{"formula": "YGaO3", "sg": "C2/m", "case": "(001) surface, 6.0 Å film", "xc": "GGA-PBE", "theoretical lowest direct bandgap [eV]": 2.236}
{"formula": "cadmoselite (cadmium selenide)", "case": "(112̄0) facet, slab thickness = 4.3 Å", "xc": "HSE06@PBE", "theoretical lowest direct bandgap [eV]": 2.950, "lab value": "bulk CdSe (α, P63mc): band gap = 1.74 eV (298 K)"}
{"formula": "ZrGeO4", "sg": "I-4m2", "case": "(100) surface, 7.6 Å film", "xc": "HSE06", "theoretical lowest direct bandgap [eV]": 4.755}
{"formula": "disilicon dinitride oxide", "sg": "Cmc2₁, orthorhombic", "xc": "GGA-PBE", "theoretical lowest direct bandgap [eV]": 4.920}
{"formula": "chalcopyrite-type CuPN₂(110) surface", "case": "slab thickness = 9.3 Å", "xc": "HSE06", "theoretical lowest direct bandgap [eV]": 3.200}
{"formula": "cadmium hafnate(112̄0) surface", "sg": "R3c, rhombohedral", "case": "slab thickness = 5.5 Å", "xc": "GGA-PBEsol", "theoretical lowest direct bandgap [eV]": 2.078}
{"formula": "scandium indium nitride Sc₂InN₃", "sg": "P3̄m1, trigonal", "case": "(101̄0) facet, slab thickness = 8.4 Å", "xc": "HSE06+D3(BJ)-ATM", "theoretical lowest direct bandgap [eV]": 0.835}
{"formula": "ordered Ga₀.₂Al₀.₈Sb(100) surface", "sg": "Imm2, orthorhombic", "case": "slab thickness = 8.7 Å", "xc": "r²SCAN", "theoretical lowest direct bandgap [eV]": 1.011, "lab value": "Ga0.2Al0.8Sb (alloy, F-43m): band gap = 1.49 eV (300 K, cast ingot, p-type 8.6e17 to 2.8e18 cm-3, optical)"}